{"compound": "AuGaTe2(11-20) surface", "space_group": "#156", "system": "6.6 Å film", "method": "DFT (LDA)", "surface energy [J/m2]": 0.26}
{"compound": "LiAgF2(10-10) surface", "space_group": "#166", "system": "4.3 Å film", "method": "PET-MAD-S 1.6 (machine-learned potential)", "surface energy [J/m2]": 0.79}
{"compound": "HfZr2CN2(010) surface", "space_group": "#44", "system": "6.9 Å film", "method": "PET-MAD-S 1.6 (machine-learned potential)", "surface energy [J/m2]": 1.67}
{"compound": "calcium diiodide (CaI2)", "space_group": "#58", "system": "(001) surface plane, 4.5 Å film", "method": "DFT-PBEsol", "surface energy [J/m2]": 0.19}